Simulation summary

- NaAsS2 in C2/c: PET-OMat-S (machine-learned potential) minimum optical phonon frequency ω_min at the Γ point (imaginary modes negative) 45.26 1/cm